First-principles data

We ran PBE on a (111)-oriented surface of LiScHf$_{2}$Ge$_{2}$ (#115) and found that its E$_{surf}$ is 1.20 J m-2.
When a (001)-oriented surface of Pt$_{5}$GaP (#123) (another termination) is calculated with r2SCAN, the E$_{surf}$ is 1.53 J m-2.
When a (111)-oriented surface of MgAgAs-type YAuPb is calculated with r2SCAN, the E$_{surf}$ is 1.15 J m-2.
We ran r2SCAN+rVV10 on the (110) surface of LuRhPo (F-43m) and found that its E$_{surf}$ is 1.16 J m-2.
When a (0001)-oriented surface of C14 Laves phase ThTc$_{2}$ (another termination) is calculated with PBE, the E$_{surf}$ is 1.77 J m-2.
We ran r2SCAN+rVV10 on a (01$\bar{1}$1)-oriented surface of BaInSiH (#156) (remark: may be polar) and found that its E$_{surf}$ is 0.98 J m-2.
We ran r2SCAN+rVV10 on a (100)-oriented surface of LaRuGe$_{3}$ (#107) and found that its E$_{surf}$ is 1.38 J m-2.
When a (0001)-oriented surface of ReSiB$_{2}$P$_{3}$ (#186) is calculated with r2SCAN (remark: may be polar), the E$_{surf}$ is 2.42 J m-2.